Calculated properties

At the r2SCAN level, the 108 O atoms in amorphous In-Ga-O with In:Ga = 3:1 (sample 6, generated by quenching, no defect introduced) (remark: not checked against measurements; a learned potential made the glass) shows a standard deviation over atoms of the initial-state O 1s shift of 0.33 eV, a lowest initial-state O 1s binding-energy shift (relative to their mean) of -0.74 eV and a highest initial-state O 1s binding-energy shift (relative to their mean) of 0.85 eV.
According to r2SCAN, the 96 O atoms in amorphous 5:1:3 indium-gallium-zinc oxide (sample 5, generated by quenching, no defect introduced) (remark: not checked against measurements; a learned potential made the glass) has a standard deviation over atoms of the initial-state O 1s shift of 0.36 eV, a lowest initial-state O 1s binding-energy shift (relative to their mean) of -1.07 eV and a highest initial-state O 1s binding-energy shift (relative to their mean) of 0.98 eV.
According to r2SCAN, the 78 O atoms in amorphous In-Zn oxide (In:Zn = 1:5) (defect-free, quenched sample 5) (remark: not checked against measurements; a learned potential made the glass) has a standard deviation over atoms of the initial-state O 1s shift of 0.26 eV, a lowest initial-state O 1s binding-energy shift (relative to their mean) of -0.56 eV and a highest initial-state O 1s binding-energy shift (relative to their mean) of 0.90 eV.